Compound	Symmetry	Case	Theory	Remark	Result	expt.
monoclinic GeSSe7Sn3	Pm	freestanding sheet, 2-layer slab	MS2	doubtful	EA 5.5 eV	-
HfTiS2Se2	-	In substituting for Hf in a sheet, 25% In	DFT-PBE	-	separation of the outermost nuclei along the surface normal 3.132 Å; doped-site bond distance d_avg, averaged over the 6 nearest neighbours 2.712 Å; relative variation of the area per atom 0.146 %	-
orthorhombic AlGaInP3	C222_1	-	DFT-r2SCAN	-	calculated band gap Eg 1.9 eV	-
ZrN	I4/mmm	C substituting for N, under -3% of biaxial strain in the (001) plane, 6.25% C	DFT-PBE	-	cell parameter a 3.153 Å; c-axis length 4.664 Å; doped-site bond distance d_avg, averaged over the 6 nearest neighbours 2.251 Å; relative change in mean atomic volume 0.152 %	-
rutile O2Ti	P4_2/mnm	-	DFT-r2SCAN	-	calculated band gap Eg 2.2 eV	band gap = 3.0 eV (rutile, direct)
monoclinic Mo2NiPt4Si5	Pm	-	LAK	-	electronic DOS in a window of about ±0.4 eV centered on the Fermi energy 0.422 states/eV per atom	-
Ga3AlN4	P3m1	(11-20) surface, 6.3 Å film	HSE06@PBE	-	calculated band gap Eg 3.3 eV	Al0.25Ga0.75N (alloy): optical gap = 4.2 eV (film, nanostructure, 10 K, approximate absorption edge, waveguide layer in GaN quantum dot heterostructure, photoluminescence excitation)
w-BN	P63mc	(10-10) surface, 8.8 Å film	DFT-PBEsol	-	calculated band gap Eg 3.7 eV	bulk BN (hexagonal, P63/mmc): band gap = 6.4 eV (approximate)
β-N4Si3	-	neutral Si monovacancy, 28-atom simulation cell	DFT-PBE	-	average outward breathing displacement of the defect's nearest neighbours 0.133 Å; greatest distance moved by any host atom 0.193 Å	-
SnSiO4	P-421m	(100) surface, 9.1 Å film	HSE06@PBE	-	calculated minimum direct energy gap 3.566 eV	-
orthorhombic AsGa3InSb3	Amm2	neutral Sb monovacancy (next to 2 Ga and 2 In), pure-element reservoirs, 32-atom supercell	DFT-PBE	-	defect formation energy 1.4 eV	-
tetragonal HfO6Sr2Ti	I4/m	(100) facet, 11.2 Å slab	DFT-PBEsol	-	EA 3.2 eV	-
B20 RuSi	-	(001) facet, 9.4 Å slab	DFT-PBEsol	-	mean nearest-neighbor separation 2.401 Å; film thickness t from the outermost nuclear positions 7.752 Å; shortest interatomic distance 2.379 Å	-
tetragonal ordered RbBr0.5I0.5	P4/mmm	(110) facet, 14.2 Å slab	DFT-PBEsol	-	mean nearest-neighbor separation 3.467 Å; film thickness t from the outermost nuclear positions 11.01 Å; shortest interatomic distance 3.366 Å	-
tetragonal CuLiO	I4/mmm	(110) facet, 6.0 Å slab	PET-OMAD-S (machine-learned potential)	-	surface energy 0.4 J/m2	-
ScInAlN3	P3m1	-	DFT-PBE	-	lowest q = 0 optical phonon frequency ν_opt (minus sign if imaginary) 125.0 cm-1; mean electronic dielectric constant ε∞ 8.273; zero-frequency electronic refractive index (directional average) 2.876; birefringence (ne − no) 0.005	-
TaNbN2	Imm2	(100) surface, 5.9 Å film	DFT-PBEsol	-	surface energy 3.3 J/m2	-
rhombohedral ordered CdS0.6Se0.4	R3m	(11-20) facet, 6.4 Å slab	DFT-PBE	-	EA 4.2 eV	-
antifluorite Li2S	-	neutral Li monovacancy, 48-atom simulation cell	optB88-vdW	-	calculated largest Eg near the Fermi energy 3.530 eV; calculated occupied-unoccupied gap 0.000 eV	-
rhombohedral CNbOV	R3m	(11-20) facet, 6.1 Å slab	DFT-r2SCAN	-	electron work function 3.6 eV	-
monoclinic C2HfN3Ti4	Cm	-	DFT-PBE	-	cell parameter a 10.22 Å; b-axis length 3.082 Å; c-axis length 7.540 Å	-
monoclinic S8TaW3	Cm	-	r²SCAN+rVV10	-	volume per atom 18 A^3/atom	-
monoclinic In4SSeTe2	Pm	-	PBE+D3(BJ)	-	effective mass of electrons 0.10 m_e	-
rhombohedral AlAsGaN	R3m	(11-20) facet, 7.2 Å slab	DFT-PBE	-	calculated band gap Eg 0.4 eV	-
orthorhombic ordered W0.75Mo0.25	Cmmm	(010) facet, 6.7 Å slab	DFT-PBE	-	mean nearest-neighbor separation 2.688 Å; film thickness t from the outermost nuclear positions 4.351 Å; shortest interatomic distance 2.683 Å	-
orthorhombic PbSe	Cmcm	-	HSE06@PBE	-	calculated largest Eg near the Fermi energy 1.163 eV; calculated occupied-unoccupied gap 1.163 eV	PbSe (phase not stated): band gap = 0.27 eV (300 K, direct, at L point)
orthorhombic BaO6SrTi2	Amm2	N substituting for O (site 3 of 3), doped with 8.33% nitrogen	DFT-PBE	-	calculated largest Eg near the Fermi energy 1.242 eV; calculated occupied-unoccupied gap 0.000 eV	Ba0.5Sr0.5TiO3 (alloy, Pm-3m): optical gap = 3.96 eV (film)
trigonal Al2GaN3	P-3m1	(11-20) facet, 4.4 Å slab	DFT-r2SCAN	-	surface energy 3.3 J/m2	-
tetragonal ordered Ta0.5Nb0.5Ru	P4/mmm	(110) facet, 10.7 Å slab	DFT-PBEsol	doubtful	electronic DOS in a window of about ±0.2 eV centered on the Fermi energy 0.951 states/eV per atom	-
CdHgSSe	R3m	As substituting for Se, 1 in 7	PBE+D3	doubtful	total magnetization of the cell 0.288 μ_B; largest local spin magnetic moment μ_spin 0.103 μ_B	-
CdMg3Te4	Pm	-	DFT-PBEsol	-	effective mass of electrons 0.15 m_e	-
hexagonal N3Nb2Ta	P-6m2	Sb substituting for Nb, site fraction 1/8	DFT-PBE	-	ΔE_sub 5.6 eV	-